Computed values

| Crystal | Method | G [GPa] | Young modulus [GPa] |
|---|---|---|---|
| beta-vanadium(V) oxide | r2SCAN+D4 | 44 | 106 |